Simulation summary

According to HSE06, K2Mg2SbP [Imma] (remark: doubtful: it includes the strain energy of another functional's geometry) has an energy of mixing from KMgSb and KMgP in the P4/nmm structure of 16.44 meV/atom.